DFT results

LaAlS3 in #167 by PET-MAD-S 1.6 (machine-learned potential) (remark: doubtful: the cell and its end members may not have kept one structure) → enthalpy of mixing ΔH_mix from the R-3c end members La2S3 and Al2S3 -5.171 meV atom⁻¹